DFT results

LaAsTe in Pnma, (010) surface, 6.2 Å film by PBEsol+D3 (remark: doubtful: the gap is so narrow that the bands may be crossed or inverted) → computed lowest direct bandgap 0.018 eV